| crystal | space group | system | method | remark | result |
|---|---|---|---|---|---|
| cubic indium monophosphide | F-43m, no. 216 | Cr substituting for In, defect conc. 1E20/cm³, zero charge, 3 unpaired e⁻ | PBEsol (partly with r²SCAN force constants) + T-matrix and Boltzmann transport | the same calculation in r2SCAN missed its lab check; leaves out scattering by the defect's spin or reorientation; rough, as its electronic state depends on the k-points; sensitive to a small gap between the defect's levels | κ_lat at 300 K with boundary scattering (L = 20 nm) 3.11 W/(m·K); κ_lat at 300 K with boundary scattering (L = 100 nm) 5.49 W/(m·K); κ_lat at 300 K with boundary scattering (L = 1000 nm) 7.71 W/(m·K) |
| model of the nitrided SiO2–4H-SiC(11-20) interface | - | C atom (bonded to 1 C at 1.65 Å and 3 Si at 1.92 to 1.94 Å; bonded to the added C; 3.8 Å into the 4H-SiC from the interface) at C on Si's site (charge 0; 3.7 Å into the 4H-SiC from the interface) in a stack | PBEsol ΔSCF on HSE06 geometries | atoms' shifts narrowly missed their lab check; one small model of the interface | C 1s XPS peak shift toward higher binding energy relative to the mean line inside defect-free 4H-SiC 0.65 eV; initial-state term of the C 1s XPS chemical shift, measured from the mean peak position within the 4H-SiC of the defect-free model 0.72 eV; final-state shift ΔE_final(C 1s) vs. the mean line inside defect-free 4H-SiC -0.07 eV |
| GeO2 glass | - | reaction Ge-O + HCl → Ge-Cl + H-O of one molecule with one Ge-O bond, single typical site: bond length 1.74 Å, Ge under attack with 4 O neighbors, departing O with 2 Ge neighbors and a bond angle of 127° | r²SCAN on r²SCAN+rVV10 geometries | the same calculation in r2SCAN+rVV10 missed its lab check on reaction energies; a learned potential made the glass; the attacked bond doesn't fully break | ΔEr with respect to the isolated gas molecule and the empty glass host (exothermic if < 0) 0.51 eV |
| non-crystalline Si3N4 with surface concentrations [NH2] = 4.3 nm⁻² and [NH] = 4.3 nm⁻² | - | etch step (*N)2(*NH)Si(NH2) + HF(g) + NH3(g) → (*N)2(*NH)SiF + NH3(g) + NH3(g) (HF replacing NH2, with NH3 as the proton's relay), Si center with Si-N distances of 1.71, 1.71, 1.81 and 1.85 Å before reaction, 1.71 Å bond cleaved, 1.16 nm² simulation cell | transition-state theory on r²SCAN+rVV10 | this method missed its lab check on barriers; a proton is already shared or passed in the adsorbed state; its edge-sharing tetrahedra may be unusually reactive; one patch of a glass that a learned potential made; one site of one small amorphous model; the surface is metastable, as it has a lower form | log10 k (k in s⁻¹, reaction from the adsorbed state, 25 °C) -6.5; log10 k (k in s⁻¹, reaction from the adsorbed state, 250 °C) 2.2; log10 k (k in s⁻¹, reaction from the adsorbed state, 600 °C) 6.8 |
| iPrOH adsorbed on GaN(0001), with OH on three in four of the top Ga atoms and H2O on the rest | - | undissociated, 0.95 molecules/nm² | r²SCAN+rVV10 | the slab has an unscreened polarization field; the surface is metastable, as it has a lower form | shortest H-bond donated by the adsorbate (O–H···O, H···acceptor distance) 1.58 angstrom; largest O-H bond length change, adsorbed minus free molecule 0.045 angstrom |
| (110)-oriented CuBr surface | - | reaction Cu(hfac)* → Cu vacancy + Cu(hfac)(g) at a top Cu atom (originally bonded to 3 Br), A = 1.78 nm² per surface cell | rev-vdW-DF2//r²SCAN+rVV10 | not checked against measurements; a state may be metastable; the whole slab distorted, so it may not be the real surface | desorption energy of the etching product 1.72 eV |
| Re_6 cluster adsorbed on Rh(111) | - | most stable three-dimensional or standing geometry | PBEsol | - | shortest Re-Re bond length in the cluster 2.40 angstrom; minimum distance to surface Rh atoms 2.42 angstrom; net atomic charge summed over the cluster, Bader method 1.27 e; μ_spin(cluster), Hirshfeld 0.0 μB; metal–support adhesion energy of the whole cluster, with the free cluster held in its adsorbed shape (positive if bound) 17.92 eV |
| solid Cr(tmeda)(BH4)2 | - | molecular crystal, space group C2/c, 2 formula units per primitive cell | rev-vdW-DF2 | this method missed its lab check on differences between like compounds; probably too high, as the crystal has no thermal expansion or disorder | Δ_subS at 298 K and 1 bar 209 J/(mol K) |